Computed values

a free-standing (001) film of 6 cation layers cut from polar orthorhombic (Pca21) Hf0.5Zr0.5O2, polar axis c, Hf and Zr in alternate planes, with 1 H2O taken up on each face per 26 Å² cell, faces named by its polarization as cut / LDA on r2SCAN+rVV10 geometries (remark: not checked against measurements; the film left that phase as it relaxed, and what it became depends on the search) / slab energy in excess of the bulk crystal and free H₂O at 0 K, divided by the total area of both surfaces: 0.530 J m⁻² / energy with respect to the bulk monoclinic (P21/c) phase and isolated H₂O at 0 K: 189.6 meV per cation
unsupported 6-cation-layer (001) slab cleaved from ferroelectric o-ZrO₂ (Pca21), polarization axis c, +1.5% applied biaxial strain, adsorbate-free, faces identified by their as-cleaved polarity / HSE06 on r2SCAN+rVV10 geometries (remark: not checked against measurements; the film left that phase as it relaxed, and what it became depends on the search) / surface excess energy per unit area, averaged over both sides and referenced to the equally strained crystal: 1.333 J m⁻² / energy above the unstrained bulk P21/c phase: 467.9 meV per cation / E_vac(P+ face) − E_vac(P− face): -0.01 eV
unsupported 3-cation-layer (111) slab cleaved from ferroelectric o-HfO₂ (Pca21), clean slab with relaxed in-plane lattice vectors, areas from the initial (as-cut) cell, polar axis along [001] / LDA on r2SCAN+rVV10 geometries (remark: not checked against measurements; includes the effect of the field from its faces' net charge) / surface excess energy per unit area relative to the parent crystal, averaged over both sides: 1.469 J m⁻² / E_rel (reference: bulk monoclinic P21/c): 734.8 meV per cation